crystal & case & theory & remark & result \\
\hline
amorphous indium tin oxide (In:Sn = 1:1 in atomic ratio) with interstitial hydrogen & - & DD-PBE0 & a learned potential made the glass; not checked against measurements & standard deviation over sites of the lowest single-hop barrier (charge +1, the proton moves to another O) 0.37 eV \\
pristine β-Si3N4(0001) & C atom (bonded to 3 C and N; C-C 1.53 Å, C-N 1.56 Å) of intact adsorbed SiH2(NHtBu)2, coverage 0.67 per nm² & HSE06 ΔSCF on r2SCAN+rVV10 geometries & not checked against measurements; the surface is metastable, as it has a lower form; partly dissociated, with a bond stretched by over 18%; at best metastable, as a reacted form is lower & core-level C 1s binding-energy shift (relative to C bonded to N and 3 C in gaseous SiH2(NHtBu)2) 0.74 eV \\
abstraction reaction Ta(CH3)3Cl2 + GeH3 → Ta(CH3)3Cl + GeH3Cl in the gas phase & - & PBE0-D3(BJ)//ωB97X-D3(BJ) & the same calculation in ωB97M-V missed its lab check on activation energies; a structure keeps a stray imaginary mode; strong spin-orbit coupling is left out & activation enthalpy at 298 K (from separated reactants, doublet path) 19.9 kJ/mol \\
Si0.5Ge0.5(100) (2×1), H-capped on every dimer atom, with 4.9 nm⁻² of the H exchanged for F & recoil ejection of SiF2 from the surface, kick along the outward normal to the group SiF2 as a whole, which has 2 Si-Si bonds to the surface and whose Si lies 3.01 Å below the highest atom, 1.22 nm² cell at 0 K, one trajectory after a recoil of 5.502 eV & r2SCAN molecular dynamics & - & rise of the SiF2 (at 488.8 fs) 3.50 Å; rise of the SiF2 (at 572.8 fs) 4.00 Å; rise of the SiF2 (at 652.3 fs) 4.50 Å \\